According to r2SCAN, LaPdAg2 (Cmcm) has an elastic constant C44 of 26.5 GPa, an elastic constant C55 of 35.1 GPa and an elastic constant C66 of 17.0 GPa.

At the r2SCAN level, BiZrTaO6 (P-31c) shows an elastic constant C11 of 297 GPa, an elastic constant C12 of 142 GPa, an elastic constant C13 of 98.2 GPa, an elastic constant C33 of 153 GPa, an elastic constant C44 of 71.8 GPa and an elastic constant C15 of 18.4 GPa.

According to r2SCAN, La8AgAu2 (C2/m) has an elastic constant C46 of 0.9 GPa.

According to r2SCAN+rVV10, Sb3Se4 (R-3m) (remark: elastically unstable) has an elastic constant C11 of 45.4 GPa, an elastic constant C12 of 73.2 GPa, an elastic constant C13 of 27.8 GPa, an elastic constant C33 of 38.5 GPa, an elastic constant C44 of 14.7 GPa and an elastic constant C14 of 0.9 GPa.

According to r2SCAN+rVV10, NbNi2S3 (P2_1/m) has an elastic constant C46 of 27.9 GPa.

At the r2SCAN level, AgBS2 (P2_1) shows an elastic constant C44 of 22.2 GPa, an elastic constant C55 of 10.6 GPa, an elastic constant C66 of 15.4 GPa, an elastic constant C15 of -2.7 GPa, an elastic constant C25 of 3.6 GPa and an elastic constant C35 of 0.2 GPa.

At the r2SCAN level, Y4CSe3 (Cmmm) shows an elastic constant C11 of 156 GPa, an elastic constant C12 of 43.7 GPa, an elastic constant C13 of 70.4 GPa, an elastic constant C22 of 182 GPa, an elastic constant C23 of 28.0 GPa and an elastic constant C33 of 173 GPa.

According to r2SCAN+rVV10, C2H7N7 (Pnma) has an elastic constant C11 of 28.4 GPa, an elastic constant C12 of -0.2 GPa, an elastic constant C13 of 26.8 GPa, an elastic constant C22 of 21.0 GPa, an elastic constant C23 of 2.5 GPa and an elastic constant C33 of 49.6 GPa.